First-principles data

Crystal  Case  Theory  Remark  Si-29 contact hyperfine constant [MHz]  Anisotropic ²⁹Si hyperfine constant b (A∥ = a + 2b) [MHz]
4H-carborundum  complex of carbon-site oxygen and silicon-site germanium, 4H polytype, charge +1, spin 1/2, on the hexagonal site of C and the quasi-cubic site of Si, about Cs symmetry, nucleus: Si with 4 C at 1.87 to 1.89 Å, 3.09 Å from the atom with the most spin, mean of 2 alike  r2SCAN on HSE06 geometries  the isotropic part lacks core polarization  -19.4  -0.98